Within HSE03, the (11-20) face of rhombohedral HfZr2NbN4 (space group R3m, No. 160) (d_slab = 4.8 Å) is found to have a calculated E_g of 0.0 eV.